* Mo6AgNi (space group Pm-3): MS1 formation energy from the elements 0.25 eV atom⁻¹
* Mg2CdZnS4 (space group P-42m): SevenNet-0 (machine-learned potential) formation energy from the elements -1.06 eV atom⁻¹
* Mg₃Se₅Sn₃Te (space group P3m1, No. 156): DFT-PBEsol (remark: doubtful) ε∞ (isotropic average) 8.286, n_avg (long-wavelength limit, mean over directions) 2.878
* Pt2NiZn (space group Cmmm): DFT-r2SCAN electron-phonon interaction constant lambda 0.276, mean free path of electrons at room temperature 7.954 nm
* YSc2GaN4 (space group Pmm2): DD-PBE0 calculated bandgap energy 3.61 eV
* H₂SeSi (space group Cm, No. 8), in the unit cell of SiSH₂: DFT-HSE06 calculated Eg (direct) 3.145 eV
* CuIn (space group Pmma, No. 51): DFT-PBEsol electronic density of states near the Fermi level (within about 0.2 eV) 0.267 states/eV per atom, average Fermi velocity 9.800 10⁵ m/s
* α-elemental tin, P = 1 GPa: DFT-HSE06 electronic density of states near the Fermi level (within about 0.2 eV) 0.008 states/eV per atom
* Cd₂MgSeTe₂ (space group Cm, No. 8): PET-MAD-S 1.6 (machine-learned potential) formation energy from the elements -0.82 eV atom⁻¹
* NiTa₂ (space group Fmmm, No. 69): DFT-HSE06 electronic density of states near the Fermi level (within about 0.2 eV) 0.701 states/eV per atom, average Fermi velocity 4.761 10⁵ m/s
* MgO₆Zn₅ (space group P3m1, No. 156): DD-PBE0+SOC calculated Eg (direct) 3.464 eV
* HfTaGe4 (space group C2/m): DFT-r2SCAN lowest ω_opt(Γ) (< 0 if imaginary) 106.9 1/cm
* Br₆CaLaNa (space group P3, No. 143), biaxially strained by -2.25% in the (112̄0) plane: mBEEF calculated bandgap energy 3.39 eV
* Ag4Sn2SeS3Te2 (space group P1): GW (G0W0@r2SCAN) calculated bandgap energy 0.80 eV
* Br₆CaInNaSr (space group R3, No. 146): DFT-r2SCAN formation energy from the elements -2.01 eV atom⁻¹
* ordered In₀.₄Ga₀.₄Al₀.₂Sb (space group R3m, No. 160): DFT-r2SCAN formation energy from the elements -0.22 eV atom⁻¹
* CMgSc₃ (space group Pm3̄m, No. 221): WC+SOC calculated bandgap energy 0.00 eV
* AsMoN (space group Cmc2₁, No. 36): DFT-r2SCAN atomic volume 12.6 Å^3/atom
* YClBr2 (space group C2/m), +0.75% biaxial strain in the (001) plane: HSE06+D3 atomic volume 35.7 Å^3/atom
* Ag₂CaSe₄Sn (space group I4̄, No. 82): PET-OMat-S (machine-learned potential) atomic volume 30.4 Å^3/atom
* KCO2H (space group Cmcm): DFT-PBEsol lowest ω_opt(Γ) (< 0 if imaginary) 65.47 1/cm, ε∞ (isotropic average) 2.275, n_avg (long-wavelength limit, mean over directions) 1.508
* CuNbZn (space group P6̄m2, No. 187): DFT-PBEsol calculated bandgap energy 0.00 eV
* Se₄Te₄VW₃ (space group Pmm2, No. 25): HSEsol calculated bandgap energy 0.00 eV
* AlRuZr (space group Cmcm, No. 63): AM05 formation energy from the elements -0.59 eV atom⁻¹
* Hf₃S₄Te₂ (space group P3̄m1, No. 164): rVV10 calculated bandgap energy 0.00 eV
* Li2S (space group Pnma), -0.5% biaxial strain in the (100) plane: DFT-HSE06 calculated Eg (direct) 5.165 eV
* ordered Ga₀.₈In₀.₂Sb (space group Imm2, No. 44): DFT-HSE06 atomic volume 30.1 Å^3/atom
* C₂Nb₂Zr (space group R3̄m, No. 166), in the unit cell of TaNb₂C₂: vdW-DF-cx electronic density of states near the Fermi level (within about 0.2 eV) 0.297 states/eV per atom
* AgCuZr (space group P6̄m2, No. 187): MACE-MPA-0 (machine-learned potential) formation energy from the elements -0.09 eV atom⁻¹
* CrNi2Ag (space group P4/mmm): DFT-HSE06 calculated bandgap energy 0.00 eV
* CaMg3AsSe2Cl (space group Immm): PBE0 bulk modulus B0 50 GPa
* Ba2LiAuO4 (space group P4/mmm): DFT-PBEsol shear sound speed (polycrystalline) 2.330 km s⁻¹, elastic-constant Debye temperature TD 310.4 K